According to PET-OMat-S (machine-learned potential), SnGaCo3S2 (space group R-3m) has a wavenumber of the lowest-lying optical phonon at the Brillouin zone centre (negative if imaginary) of 85.80 cm-1.